Within HSE, W-site Re in amorphous O75W25 (remark: this method missed its lab check; a learned potential made the glass; only 2 of 6 sites gave a value) is found to have a std. dev. over sites, vertical level vs. VBM, 0 → -1 of 0.20 eV. amorphous Ge39S38Sb23 was studied in r2SCAN+rVV10 (remark: a learned potential made the glass), where its density d equals 4.37 g/cm^3.